Simulation summary

According to r2SCAN, AgCd₂InS₄ (#121) (pressurized to 6 GPa) (remark: without LO-TO splitting) has a highest Γ-point phonon frequency of 345 cm⁻¹.
According to HSE06, SrVNO₂ (#46) (fixed SrNbNO₂ cell) (remark: without LO-TO splitting) has a highest Γ-point phonon frequency of 990 cm⁻¹.